With PBEsol+DMFT, we obtain for Ti₂Al₂C₃ (C2/m, No. 12) a theoretical band gap of 0.00 eV.

With r2SCAN, we obtain for TiNi₂Si₆ (P3̄m1, No. 164) a formation energy of -0.33 eV/atom.

Calculations on Ba₆MoWO₁₂ (R3̄, No. 148) with PBEsol (remark: doubtful) yield a hole mass (harmonic mean over directions) of 3.983 m_e.

With AM05, we obtain for Y₄SnTe₄ (C2/m, No. 12) (+1.5% equibiaxial strain in (100), other strain components zero) a theoretical band gap of 0.00 eV.

Calculations on Rb₂AgLaCl₆ (Fm3̄m, No. 225) with HSE06@PBE yield a theoretical smallest direct gap of 5.575 eV.

Calculations on thiourea (CH₄N₂S) phase VI (Pnma, No. 62) (at 1 gigapascals) with HSE06+D3 yield a volume of 10.0 Å³/atom.

Calculations on AlB2-type BaGa2 (P6/mmm) with MACE-MPA-0 (machine-learned potential) yield a volume of 29.2 Å³/atom.

With MACE-MPA-0 (machine-learned potential), we obtain for CoPdGeSi₃ (R3m, No. 160) (with the lattice vectors of CoNiGeSi₃) an elastic constant C44 of 17.60 GPa, a Poisson's ratio (Hill average) of 0.458, a longitudinal speed of sound in a polycrystal of 6.164 km/s, a transverse speed of sound in a polycrystal of 1.719 km/s and an elastic Debye temperature of 243.6 K.

With HSE06+D3, we obtain for Zr₂IClBr₄ (Cm, No. 8) a volume of 34.2 Å³/atom.

With MACE-MPA-0 (machine-learned potential), we obtain for Sc5Ag4Cd (P4/mmm) (remark: without LO-TO splitting) a highest zone-center phonon of 178 cm-1.

With LDA, we obtain for Ir8Ni (I4/mmm) a volume of 13.4 Å³/atom.

With HSE12, we obtain for K₂PuCl₆ (C2/m, No. 12) a magnetic moment of 0.44 μB/atom.

With LDA, we obtain for MgSe2 (P63/mmc) (remark: doubtful: the cell's symmetry or starting geometry may have kept it from a lower structure) a density of states within about 0.2 eV of the Fermi level of 0.570 states/eV per atom and an energy relative to the Pa-3 structure of 524.6 meV/atom.

With LDA, we obtain for GeF₄ (C2/c, No. 15) a theoretical band gap of 5.17 eV.

With LDA, we obtain for Ti₃Ir₂PdGaAl₂ (Amm2, No. 38) (remark: doubtful: it includes the strain energy of another functional's geometry) a formation energy of -0.83 eV/atom.

Calculations on Ba₂CuFeO₃S (P4/nmm, No. 129) with r2SCAN yield a magnetic moment of 0.61 μB/atom.

Calculations on TiTaNiGa₅ (P4/mmm, No. 123) with PBEsol yield a theoretical band gap of 0.00 eV.

Calculations on Zr₂Fe₂GeSb (I4̄2d, No. 122) (ferromagnetic) with r2SCAN yield a magnetic moment of 0.50 μB/atom.

With PBEsol, we obtain for NaTlMnH₆ (F4̄3m, No. 216) (remark: not the ground state) a formation energy of 0.12 eV/atom.

With r²SCAN+D4, we obtain for C10H12N2O4 (P-1) a hole mass (harmonic mean over directions) of 2.053 m_e.

Calculations on PbTaNO₂ (Imma, No. 74) with SevenNet-0 (machine-learned potential) yield a formation energy of -1.61 eV/atom.

Calculations on HfZr₂Pt₄Ge₂Si₂ (Immm, No. 71) with PET-OMat-S (machine-learned potential) yield a volume of 16.8 Å³/atom.

Calculations on ZrRh₆Al (P4/mmm, No. 123) (-2% equibiaxial strain in (001)) with PBEsol yield a density of states within about 0.2 eV of the Fermi level of 0.824 states/eV per atom, an energy relative to the unstrained cell of 11.01 meV/atom and a mean in-plane stress, positive in tension of -6.178 GPa.

With LDA, we obtain for YCd₄ (Pmma, No. 51) a density of states within about 0.2 eV of the Fermi level of 0.481 states/eV per atom.

With PBEsol, we obtain for LaY3Ag2 (P4/mmm) (+3.6% uniaxial strain along [110]) a volume of 26.6 Å³/atom.

Calculations on Y₅NiS₄ (I4/m, No. 87) with r2SCAN yield a volume of 21.5 Å³/atom.

With LDA, we obtain for TiIrCoRu (F4̄3m, No. 216) a theoretical band gap of 0.00 eV.

With r2SCAN, we obtain for CaPbSeS (P4mm, No. 99) an electron effective mass of 0.16 m_e.

Calculations on IrNi₂Cu₂ (Imm2, No. 44) with r2SCAN yield a volume of 11.8 Å³/atom.

Calculations on HfMn₃Ga₈ (P3m1, No. 156) (at 6 gigapascals) with WC yield a density of states within about 0.4 eV of the Fermi level of 0.468 states/eV per atom, a spin polarisation near the Fermi level of 0.70 % and a largest spin moment on one atom of 3.405 μB.

Calculations on Ta2Rh2GaAl (P-6m2) with rev-vdW-DF2 yield a volume of 15.3 Å³/atom.

Calculations on Hf₂RuGe₂ (P4/mbm, No. 127) with HSE06 yield a formation energy of -0.81 eV/atom.